the aqueous cleavage of the Si-O bond of Si(OSiH3)2(O⁻)-OSiH3 (a cluster model of SiO2 in an alkali) by acid hydrolysis with H3O⁺ (3 extra explicit H2O, [etchant] = 1 M, associative pathway) was studied in ωB97M-V/SMD//B3LYP-D4 (remark: this method missed its lab check), where its electronic energy of the third intermediate relative to the separated reactants (adduct) equals -77.2 kJ/mol, its electronic energy of the fourth transition state relative to the separated reactants (Si-O breaks) equals -66.7 kJ/mol and its electronic energy of the product complex relative to the separated reactants equals -114.4 kJ/mol.

H3PO4-assisted hydrolysis of the Si-O bond of Si(CF3)(OH)2-OSiH3 in water (cluster model of a low-k film or silane monolayer) (3 extra explicit H2O, [etchant] = 1 M, associative pathway) was studied in ωB97M-V/SMD//B3LYP-D4 (remark: this method missed its lab check), where its electronic energy of the third intermediate relative to the separated reactants (adduct) equals -31.8 kJ/mol, its electronic energy of the fourth transition state relative to the separated reactants (Si-O breaks) equals -26.1 kJ/mol and its electronic energy of the product complex relative to the separated reactants equals -37.8 kJ/mol.